compound	space group	system	theory	remark	result
a-SiO$_2$ terminated by OH at an areal density of 4.1 nm⁻²	-	band of the antisymmetric deformation of CH3 bonded to C (mixed with the antisymmetric deformation of CH3 bonded to N; scissor of CH2 bonded to C and N; 5 modes per cell) at the reacting site before the step (O)2Hf(NEtMe)2* + H2O → (O)2Hf(NEtMe)(OH)* + HNEtMe (earlier: Hf(NEtMe)4 binds at O-H and loses NEtMe as HNEtMe, then the grafted group loses NEtMe as HNEtMe to another O-H), slab model with a cell area of 1.5 nm²	DFT (PBEsol)	not checked against measurements; one small patch, and a learned potential made the glass; rough, from few k-points	IR intensity per cell summed over both in-plane directions 46 km/mol
bare MgO(100)	-	ordered monolayer of the phosphonic acid C4H11O3P (R-PO(OH)2 → RPO3H* + H*, R = butyl, H* on a surface anion), 3.25 molecules per nm², 2 per cell	r2SCAN+rVV10 on rev-vdW-DF2 geometries	not checked against measurements	average reaction energy per adsorbate (uncoated surface and gas as reference, negative = favourable) -2.81 eV
SiH$_2$I$_2$(ads) → SiHI$_2$(ads) + H(ads) on Si-terminated tetragonal MoSi$_2$(112), PF$_3$-precovered at 4.0 nm⁻²	-	periodic surface cell of 1.24 square nanometres	r2SCAN+rVV10//rev-vdW-DF2	the same calculation in rev-vdW-DF2 missed its lab check on clean surfaces' barriers; the layer has a lower arrangement that the search missed; the surface itself rearranges; the layer rearranges into a lower form than its reference; the search may have missed a lower arrangement of the layer; only an estimate, as no saddle converged	apparent activation energy relative to the gas-phase reactant 0.44 eV
monoclinic ZrO$_2$	P2$_1$/c	Ba$_{Zr}$ defect, M$_{tot}$ = 0 μ_B at q = 0, M$_{tot}$ = 1 μ_B at q = -1	HISS	a lower electronic state was found; one charge is never the lowest (negative U); the host also self-traps holes; such barriers missed their lab check, and real ones can be far lower	classical thermal barrier for hole capture from the 1D configuration-coordinate model, starting charge state -1 0.06 eV
amorphous In-Ga-Zn-O (In:Ga:Zn = 1:2:1)	-	Ga atom (bonded to 4 O; 2.24 Å from the defect) at interstitial H (charge -1; as a hydroxyl; nearest metals Zn at 2.2 Å, Ga at 2.2 Å, In at 2.7 Å, Zn at 2.8 Å and Ga at 3.1 Å)	r2SCAN meta-GGA	not checked against measurements; a learned potential made the glass; metals trap two of the electrons, and in HSE06 such forms are almost never as stable as charge +1; without the cell's charged background, about 0.2 eV higher per unit of positive charge; with the core hole its sign may differ	initial-state chemical shift of the Ga 1s binding energy from its mean in the defect-free film 0.19 eV; initial-state Ga 1s core-level binding energy shift relative to the same atom in the defect-free structure -0.02 eV
hexagonal La$_2$O$_3$	P$\bar{3}$m1	Sc$_{La}$ defect, charge -1, spin 1/2, about Cs symmetry, nucleus: Sc with 4 O at 2.00 to 2.02 Å, part of the defect, 3.52 Å from the atom with the most spin	HSE06 hybrid DFT	transition-metal guests' couplings missed their lab check; the cell is far too small for this state	a$_{iso}$(⁴⁵Sc) 11.7 MHz; (A$_∥$ − a$_{iso}$)/2 for the ⁴⁵Sc nucleus -0.51 MHz
ZrO$_2$ (polar orthorhombic, No. 29) doped with La and Ta on 6.25% and 6.25% of the cation sites respectively	-	in-plane cell vectors of the polar phase's (001) plane scaled by +2% biaxial strain, own orientation of lowest energy, one special quasi-random Zr$_{28}$La$_2$Ta$_2$O$_{64}$ cell	DFT (PBEsol)	not checked against measurements	computed energy band gap (counting any defect levels) 3.62 eV
amorphous In-Ga-Zn oxide (In:Ga:Zn = 3:2:1)	-	O atom (neighbours Ga at 1.81 Å (which has 4 O), Ga at 1.86 Å (5 O), In at 2.35 Å (6 O); 2.6 Å from the defect) at interstitial H (charge -1; as H on metal; nearest metals In at 1.8 Å, In at 1.9 Å, In at 2.7 Å, In at 3.0 Å and Zn at 3.2 Å)	r2SCAN meta-GGA	not checked against measurements; a learned potential made the glass; usually not the lowest form at this charge; without the cell's charged background, about 0.2 eV higher per unit of positive charge; with the core hole its sign may differ	initial-state chemical shift of the O 1s binding energy from its mean in the defect-free film -0.20 eV; initial-state O 1s core-level binding energy shift relative to the same atom in the defect-free structure -0.53 eV
diffusion of the interstitial H along the coincidence interface of Si-terminated CoSi2(111) with N-terminated wurtzite AlN(000-1)	-	matched at 9:13 surface cells, rotated by 13.9°, AlN strained by 0.7% and 0.7%	DFT (PBEsol)	the same calculation in r2SCAN missed its lab check; an idealized interface	activation energy for migration along [$\bar{1}$01] 0.95 eV; activation energy for migration along [1$\bar{2}$1] 0.95 eV; lowest-direction migration energy relative to bulk 0.64 eV; migration barrier in the easiest direction minus the bulk's, plus the segregation energy -0.28 eV
Si-terminated C49-TiSi$_2$(021) with S in place of one Si atom 5.4 Å below the surface	-	axes a < c < b	RPBE on rescaled rev-vdW-DF2 geometries	the same calculation in rev-vdW-DF2 missed its lab check on pure metals; the real surface would probably be partly covered by its own adatoms	E$_f$(S_Si) referenced to H$_2$S(g) − H$_2$(g) and solid Si 0.84 eV
gaseous GeH(OMe)2	-	name: hydridodimethoxogermanium	G0W0@ωB97X-D3(BJ)//ωB97X-D3(BJ)	not checked against measurements	E$_B$ of occupied level 7 (numbered from the HOMO, degenerate levels grouped) 12.2 eV; E$_B$ of occupied level 8 (numbered from the HOMO, degenerate levels grouped) 13.6 eV; E$_B$ of occupied level 9 (numbered from the HOMO, degenerate levels grouped) 14.1 eV; E$_B$ of occupied level 10 (numbered from the HOMO, degenerate levels grouped) 14.9 eV; E$_B$ of occupied level 11 (numbered from the HOMO, degenerate levels grouped) 15.4 eV; E$_B$ of occupied level 12 (numbered from the HOMO, degenerate levels grouped) 15.7 eV
α-quartz GeO$_2$	-	Al$_{Ge}$ defect, charge +1, spin 1, about C2 symmetry, nucleus: Ge with 4 O at 1.72 to 1.75 Å, 3.76 Å from the atom with the most spin, mean of 2 alike	r2SCAN on HSE06 geometries	-	germanium-73 quadrupole coupling constant (QCC) 10.0 MHz; net unpaired spin inside the atomic Voronoi polyhedron -0.001 electrons
initially bare CoSi2(111), ending in a Si-Co-Si trilayer, after adsorbing 0.9 O per nm²	-	removal of one surface atom as SiO(g), 1.10 nm² cell	RPBE//r2SCAN+rVV10	not checked against measurements; an upper bound	energy cost of removal at the easiest site found, with any ligands abstracted from the surface 2.33 eV
amorphous In-Ga-Zn-O (In:Ga:Zn = 5:1:6)	-	O atom (bonded to 1 Ga and 2 Zn; 3.34 Å from the defect) at an O vacancy (charge 0; the missing O was bonded to 4 Zn; nearest metals Zn at 1.5 Å, Zn at 1.6 Å, Zn at 1.7 Å, Zn at 2.9 Å and Zn at 3.2 Å)	r2SCAN meta-GGA	such values missed their lab check; a learned potential made the glass	¹⁷O NMR quadrupolar coupling parameter C_Q 5.18 MHz; η$_Q$ 0.36
CuAu-I ordered InGaAs2	P-4m2	Sn on In's site next to interstitial H, In and Ga in alternate (001) planes (the real alloy is mostly random), charge 0	r2SCAN meta-GGA	such values missed their lab check; one k-point can split like atoms by about 0.3 eV	arsenic 3d initial-state core-level shift (CLS) in binding energy with respect to the pristine crystal, for the one atom with the lower value among 2 inequivalent types 2.7 Å from the center of the defect 0.07 eV; initial-state As 3d core-level binding energy shift relative to the pristine crystal, averaged over 2 atoms at 2.7 Å from the defect center (higher value of 2 inequivalent site types at that distance) 0.17 eV; As 3d E$_B$(defective) − E$_B$(pristine) in the initial-state picture for an atom 3.6 Å from the defect centre 0.01 eV; initial-state As 3d core-level binding-energy shift relative to the perfect crystal, averaged over 2 atoms 3.7 Å from the defect center -0.02 eV; As 3d E$_B$(defective) − E$_B$(pristine) in the initial-state picture for an atom 3.8 Å from the defect centre -0.03 eV; As 3d E$_B$(defective) − E$_B$(pristine) in the initial-state picture for an atom 5.5 Å from the defect centre -0.05 eV
periodic stack of TiO$_2$ and ZrO$_2$ (101) layers sharing one rutile lattice	-	cation planes per layer: 3/1, stress-free, SG P21/c, axes: ideal rutile, single domain, const. strain, T = 0 K	DFT-LDA	the same calculation in r2SCAN+rVV10 missed its lab check; the rutile cell can't hold a distortion that may lower it; undoped rutile TiO2 comes out much too soft	isotropic average of the static dielectric tensor 161; ε$_⊥$(ω = 0) normal to the layers 120; static relative permittivity along the a axis 121; b-axis static k value 203; static permittivity ε$_c$ 159
bixbyite In$_2$O$_3$	-	Mo$_{In}$–C$_{O}$ pair, charge +3, on the In site with 6 O at 2.18 Å, atom: O with 1 C at 1.34 Å and 2 In at 2.19 to 2.45 Å, 1.3 Å from the defect	r2SCAN ΔSCF	such values missed their lab check; less sure, as charge may have moved towards the hole	O 1s binding energy shift with respect to the pristine bulk 3.35 eV; final-state contribution to the O 1s core-level shift relative to the perfect crystal 0.11 eV
gas-phase dissociative electron attachment e⁻ + BPhCl2 → BPhCl⁻ + Cl	-	-	PBE0-D3(BJ)//ωB97X-D3(BJ)	not checked against measurements; a ground state's spin is unsure	thermochemical onset at 0 K 4.52 eV
intermediate of the gas-phase ligand exchange Pt(CH3)2(cod) + SiH2I2 → Pt(CH3)(cod)I + SiH2ICH3	-	singlet, whose only reacting bonds are the old Pt-C and the new Pt-I; cod: 1,5-cyclooctadiene	ωB97X-D3(BJ)	-	silicon–carbon distance for the bond that the reaction forms 3.06 angstrom; Mayer bond index of the Si-C bond that the reaction creates 0.04
ZrO$_2$ + 12.5 at.% La (cation basis), orthorhombic Pbca, antipolar, with 3.12% of O sites empty to balance the dopant charge	-	in-plane cell vectors of the polar phase's (001) plane scaled by +2% biaxial strain, own orientation of lowest energy, one special quasi-random Zr$_{28}$La$_4$O$_{62}$ cell	HSE06 on r2SCAN+rVV10 geometries	not checked against measurements	computed energy band gap (counting any defect levels) 5.26 eV
Al$_3$Sc	Pm$\bar{3}$m	Cu on Sc's site at the coherent twin boundary on (111), twinned by reflection, its bulk site taken as zero	RPBE on rescaled r2SCAN geometries (VASP)	not checked against measurements; the reference site may not be converged	E$_{site}$ at d = 0.0 Å from the fault center (next to 12 Al) -0.117 eV; E$_{site}$ at d = 2.3 Å from the fault center (next to 12 Al) -0.186 eV
single Mo adatom at a B step (with a triangular microfacet) of fcc Co(111)	-	-	transition-state theory on RPBE	the same calculation in r2SCAN+rVV10 missed its lab check on barriers; the adatom is metastable, as it's lower once it enters or rearranges the surface; functionals disagree on its spin	interlayer mass-transport rate per path, hopping mechanism, downward, at 25 °C 0.28 s⁻¹; interlayer mass-transport rate per path, hopping mechanism, downward, at 100 °C 130 s⁻¹; interlayer mass-transport rate per path, hopping mechanism, downward, at 250 °C 130000 s⁻¹; interlayer mass-transport rate per path, hopping mechanism, downward, at 400 °C 6.3e+06 s⁻¹
homogeneous gas-phase addition reaction MoO$_2$(acac)2 + HCHO → Mo(HCOO)(acac)2(OH)	-	acac: acetylacetonate	r2SCAN-D4//ωB97X-D3(BJ)	not checked against measurements	enthalpy of the transition state at 298 K relative to the separated reactants for step 1 of 2 on the triplet pathway 202.4 kJ mol⁻¹
zincblende ZnSe	-	V$_{Se}$ defect, M$_{tot}$ = 0 μ_B at q = +2, M$_{tot}$ = 1 μ_B at q = +1	r2SCAN meta-GGA	one charge is never the lowest (negative U); one vibration describes it poorly; such values missed their lab check	Huang–Rhys factor in charge state +2, starting from the geometry of charge state +1 91; effective phonon frequency ħΩ for charge state +2 in the +2/+1 configuration coordinate diagram 11 meV; effective phonon frequency ħΩ for charge state +1 in the +2/+1 configuration coordinate diagram 11 meV; FWHM at 0 K of the luminescence from hole capture by a centre of charge +1 0.26 eV